DFT results

With DFT (LDA), we obtain for In2NbVO8 (P2) an electron effective mass m* of 2.12 m_e.